Computed values

crystal & case & theory & minimum Ir–Ir distance within the cluster [angstrom] & nearest-neighbor distance to a surface O atom [angstrom] & cluster net charge from Bader analysis [e] & μ_spin(cluster), Hirshfeld [μ_B] & adhesion energy of the cluster to the support, without cluster relaxation energy (positive = attractive) [eV] \\
\hline
supported Ir_2 cluster on bare m-ZrO₂(1̄11) & minimum-energy surface-parallel geometry & r2SCAN+rVV10 & 2.34 & 2.05 & -0.07 & 1.8 & 4.59 \\